Simulation summary

PBEsol run on Al₃Y intermetallic in P6₃/mmc, Y self-interstitial (Yᵢ) (remark: the same calculation in r2SCAN missed its lab check on diffusion in compounds; a lower path may exist) finished: E_m in the basal plane = 1.69 eV, activation enthalpy of diffusion perpendicular to c, ΔH_f + ΔH_m, at stoichiometry and 300 °C = 6.33 eV, c-axis migration barrier = 1.54 eV, c-axis diffusion activation energy Q, E_f + E_m, stoichiometric composition at 300 °C = 6.17 eV, migration energy along c, referenced to the lowest-energy metastable state on the migration path = 0.63 eV
r2SCAN+rVV10//rev-vdW-DF2 run on PtCl2 adsorbed on Si-terminated PtSi(011) (axes b < a < c) (remark: the same calculation in rev-vdW-DF2 missed its lab check on binding energies) finished: adsorption Gibbs free energy ΔG_ads(T, p) at T = 200 °C and p = 10 Pa, harmonic approximation = -3.58 eV, adsorption Gibbs free energy ΔG_ads(T, p) at T = 300 °C and p = 10 Pa, harmonic approximation = -3.33 eV, adsorption Gibbs free energy ΔG_ads(T, p) at T = 400 °C and p = 10 Pa, harmonic approximation = -3.08 eV
ωB97X-D3(BJ) run on ligand-exchange pathway from IrF₆ + SiH₂Cl₂ to IrClF₅ + SiH₂ClF in the gas phase finished: 298 K reaction entropy at 1 bar = 20.7 J/(mol K), reaction zero-point energy change ΔE_ZPE = -0.3 kJ/mol
ωB97X-D3(BJ) run on gaseous SiMe3Et, name: ethyltrimethylsilane finished: center-to-ligand Si-C separation = 1.880 Å, smallest angle between two Si–C bonds at the same Si atom = 109 degrees, largest angle subtended at Si by two C atoms = 110 degrees
PBEsol with a finer k-mesh on r2SCAN+rVV10 geometries run on tetragonal P4mm BaTiO₃(001) slab between two VN(001) contacts held at the same potential, 17 cation planes thick, ending in BaO, rock-salt VN strained to fit the film, abrupt single-domain model (remark: the same calculation in HSE06 missed its lab check; carriers spilled into the film in r2SCAN+rVV10, so barriers and fields reflect a pinned band edge, not the interface) finished: E_C − E_F at the interface that the polarisation points away from = -0.43 eV, electron barrier Φ_e at the interface with positive bound polarization charge = 0.13 eV, hole barrier Φ_h at the interface with negative bound polarization charge = 2.26 eV, Schottky barrier for holes Φ_Bp (P toward the contact) = 1.70 eV
r2SCAN+rVV10 run on H-covered Ge(111), reaction SiH2Cl2(g) + H* → SiHCl2* + H2(g) (exchange with a surface group; the two bonds swap partners) at a surface Ge atom, 1.25 nm² cell (remark: not checked against measurements) finished: transition-state energy relative to the adsorbed state = 2.18 eV, ΔE‡ measured from the infinitely separated reactants = 1.97 eV, ΔE‡_rev (adsorbed products) = 2.39 eV, overall energy barrier including desorption (largest rise from any state to a later one) = 2.18 eV
HSE06 run on BN in F-43m, Be on B's site (remark: may be too deep; the host's gap may be too narrow; a less sure level; not checked against measurements) finished: (0/-1) charge transition level above the VBM = 0.47 eV, (0/-1) charge transition level below the CBM = 5.32 eV [expt.: BN (cubic, F-43m): defect level above the valence band 0.23 eV (for Be, acceptor, activation energy)]
LAK + Boltzmann transport with a constant mean free path run on B33 HfPt in Cmcm, r2SCAN structure, axes a < c < b (remark: the same calculation in r2SCAN missed its lab check; the lattice has imaginary phonons at 295 K in one or more functionals) finished: weak-field ordinary Hall coefficient at 295 K with the magnetic field along the a axis = -1.40 ×10⁻¹⁰ m³/C, ordinary R_H at 295 K (H ∥ b, low-field limit, negative if electron-like) = -0.481 ×10⁻¹⁰ m³/C, initial slope dρ_H/dB of the ordinary Hall resistivity at 295 K for B ∥ c (negative if electron-like) = -0.152 ×10⁻¹⁰ m³/C, orientationally averaged weak-field ordinary Hall coefficient at 295 K = -0.677 ×10⁻¹⁰ m³/C
HSE06 run on C in Fd3̄m, O-vacancy complex (O_C–V_C), charge 0, spin 1, about C3v symmetry, nucleus: C with 4 C at 1.50 to 1.56 Å, 1.5 Å from the atom with the most spin, mean of 6 alike finished: principal ¹³C hyperfine coupling constant of smallest magnitude = -4.68 MHz, ¹³C hyperfine principal value A_2 (intermediate in magnitude) = -7.79 MHz, largest-magnitude principal value of the ¹³C hyperfine tensor = -8.17 MHz, part of the ¹³C hyperfine constant a_iso due to core-electron spin polarization = 0.66 MHz
rev-vdW-DF2 run on hydroxylated monoclinic ZrO2(-111), with 4.5 bridging OH per nm², band of the rock of CH3 bonded to Si (mixed with the antisymmetric Si-C stretch of CH3 bonded to Si; the 2nd highest in wavenumber of 3 such; 2 modes per cell) at the reacting site after the step O-H* + SiMe3(NMe2) → O-SiMe3* + HNMe2, 1.3 nm² cell (remark: such values missed their lab check in r2SCAN+rVV10; the product may have lower forms) finished: intensity-weighted band centre (harmonic) = 742 cm-1
r2SCAN+rVV10//rev-vdW-DF2 run on reaction Ti(CH3CH(CH3)O)* + H* → Ti* + CH3CH(CH3)OH* on Si-terminated C54-TiSi2(111) (remark: this method puts whole depositions too far uphill) finished: surface reaction energy ΔE, each adsorbate in its own cell = 1.79 eV
r2SCAN-D4/SMD//B3LYP-D4 run on HF-induced splitting of Si(CH₂SiH₃)(OH)₂-NHSiH₃ (SiCN model cluster) at its Si–N bond with H₃O⁺ as co-reactant under aqueous conditions, 1 M pre-complexed etchant, +3 explicit H2O, associative route (remark: this method missed its lab check; ωB97M-V's Si-N barriers are far below those from measured etch rates) finished: Gibbs energy of activation at 25 °C taken as the largest increase from the reactants or any preceding minimum = 25.2 kJ/mol, base-10 logarithm of the per-bond Eyring rate in s⁻¹ at 25 °C and a pre-associated etchant concentration of 1 mol L⁻¹ = 8.4